First-principles data

Compound & Case & Method & Remark & Result \\
\hline
Si-N cleavage reaction in the SiN_x wet etch by aqueous H$_{3}$PO$_{4}$ (model cluster Si(OH)$_{3}$-NH$_{2}$) & 1 further explicit water, etchant at 1 mol/L, associative path & PBE0-D3(BJ)/SMD//B3LYP-D4 & this method missed its lab check; ωB97M-V's Si-N barriers are far below those from measured etch rates & Gibbs energy barrier at 25 °C (largest rise from the reactants or any minimum reached first) 25.3 kJ/mol; log10 of the Eyring rate per bond in s⁻¹ (25 °C, 1 mol/L of etchant) 8.4 \\
aqueous cleavage of the P-O bond of [PH(O)2-OCH2CH3]⁻ by OH⁻ & 3 additional explicit water molecules, 1 M etchant, associative mechanism & r²SCAN-D4/SMD//B3LYP-D4 & this method missed its lab check; continuum solvation is poor at so high a charge & Gibbs energy barrier at 25 °C (largest rise from the reactants or any minimum reached first) 113.6 kJ/mol; log10 of the Eyring rate per bond in s⁻¹ (25 °C, 1 mol/L of etchant) -7.1 \\
rupture of the Si–Cl bond on acid (H$_{3}$O⁺) hydrolysis of SiCl$_{3}$-Cl in water & 3 additional explicit water molecules, 1 M etchant, associative mechanism & PBE0-D3(BJ)/SMD//B3LYP-D4 & this method missed its lab check; probably too high, as the hydronium must stay beside the bond & Gibbs energy barrier at 25 °C (largest rise from the reactants or any minimum reached first) 82.6 kJ/mol; log10 of the Eyring rate per bond in s⁻¹ (25 °C, 1 mol/L of etchant) -1.7 \\
aqueous oxidation of the Ge-H bond of GeH(GeH3)2-H (a cluster model of germanium) by H2O2 with H3O⁺ & 3 additional explicit water molecules, 1 M preassociated etchant, single-step oxidation & ωB97M-V/C-PCM//B3LYP-D4 & this method missed its lab check; ωB97M-V's barriers for Ge and SiGe are far above those from measured etch rates & Gibbs energy barrier at 25 °C (largest rise from the reactants or any minimum reached first) 133.6 kJ/mol; log10 of the Eyring rate per bond in s⁻¹ (25 °C, 1 mol/L of preassociated etchant) -10.6 \\
HF$_{2}$⁻ attack with Si–N bond breaking at the Si(OH)$_{2}$-NH site of a Si(OH)$_{2}$NH(SiH$_{2}$NH)$_{3}$ ring cluster representing silicon nitride in aqueous medium & 3 additional explicit water molecules, 1 M etchant, associative mechanism & LC-ωPBE-D3(BJ)/SMD//B3LYP-D4 & this method missed its lab check; ωB97M-V's Si-N barriers are far below those from measured etch rates & Gibbs energy barrier at 25 °C (largest rise from the reactants or any minimum reached first) 59.1 kJ/mol; log10 of the Eyring rate per bond in s⁻¹ (25 °C, 1 mol/L of etchant) 2.4 \\
Si–Si bond rupture on H₂O attack in aqueous medium (silicon represented by the cluster Si(SiH$_{3}$)$_{2}$F–SiH$_{3}$) & associative pathway in pure water, 3 extra explicit H2O & DLPNO-CCSD(T)/CBS//B3LYP-D4 plus ωB97M-V/SMD solvation & this method missed its lab check & Gibbs energy barrier at 25 °C (largest rise from the reactants or any minimum reached first) 116.9 kJ/mol; log10 of the Eyring rate per bond in s⁻¹ (25 °C, in pure water) -7.7 \\
aqueous cleavage of the Sb-O bond of Sb(OH)2-OSb(OH)2 (a cluster model of the native oxide of a III-V compound of Sb) by H3PO4 & 3 additional explicit water molecules, 1 M etchant, associative mechanism & PBE0-D3(BJ)/SMD//B3LYP-D4 & this method missed its lab check & Gibbs energy barrier at 25 °C (largest rise from the reactants or any minimum reached first) 11.4 kJ/mol; log10 of the Eyring rate per bond in s⁻¹ (25 °C, 1 mol/L of etchant) 10.8 \\
Si(OSiH$_{3}$)$_{2}$(OH)–CH$_{3}$ + HF (aqueous Si–C cleavage, low-k organosilicate cluster model) & 3 additional explicit water molecules, 1 M etchant, associative mechanism & ωB97M-V/C-PCM//B3LYP-D4 & this method missed its lab check & Gibbs energy barrier at 25 °C (largest rise from the reactants or any minimum reached first) 175.9 kJ/mol; log10 of the Eyring rate per bond in s⁻¹ (25 °C, 1 mol/L of etchant) -18.0 \\
hydrolytic Si–O cleavage facilitated by aqueous ethylenediamine in a Si(OH)$_{3}$-OSiH$_{3}$ cluster representing SiO$_{2}$ & 3 additional explicit water molecules, 1 M etchant, associative mechanism & r²SCAN-D4/SMD//B3LYP-D4 & this method missed its lab check & Gibbs energy barrier at 25 °C (largest rise from the reactants or any minimum reached first) 53.6 kJ/mol; log10 of the Eyring rate per bond in s⁻¹ (25 °C, 1 mol/L of etchant) 3.4 \\
OH⁻ attack on a GeH(SiH$_{3}$)$_{2}$-SiH$_{3}$ cluster representing SiGe with Ge–Si bond rupture in aqueous medium & extra explicit H2O: 3, etchant: 1 mol/L, pathway: direct, no adduct & ωB97M-V/SMD//B3LYP-D4 & this method missed its lab check; ωB97M-V's barriers for Ge and SiGe are far above those from measured etch rates & Gibbs energy barrier at 25 °C (largest rise from the reactants or any minimum reached first) 127.3 kJ/mol; log10 of the Eyring rate per bond in s⁻¹ (25 °C, 1 mol/L of etchant) -9.5; log10 of the second-order Eyring rate constant per bond in L mol⁻¹ s⁻¹ (25 °C, dilute limit) -9.5 \\
Si-O bond-breaking step in wet etching of low-k OSG (modeled by the Si(CH$_{3}$)(OH)$_{2}$-OSiH$_{3}$ cluster) by aqueous F⁻ & 3 additional explicit water molecules, 1 M etchant, associative mechanism & DLPNO-CCSD(T)/CBS//B3LYP-D4 plus ωB97M-V/SMD solvation & this method missed its lab check & Gibbs energy barrier at 25 °C (largest rise from the reactants or any minimum reached first) 67.0 kJ/mol; log10 of the Eyring rate per bond in s⁻¹ (25 °C, 1 mol/L of etchant) 1.1 \\
hydrolytic Si–O bond scission in water for the SiH(OH)$_{2}$–OSiH$_{3}$ cluster model of hydrogen silsesquioxane (HSQ) & associative pathway in pure water, 3 extra explicit H2O & ωB97M-V/C-PCM//B3LYP-D4 & this method missed its lab check & Gibbs energy barrier at 25 °C (largest rise from the reactants or any minimum reached first) 89.7 kJ/mol; log10 of the Eyring rate per bond in s⁻¹ (25 °C, in pure water) -2.9 \\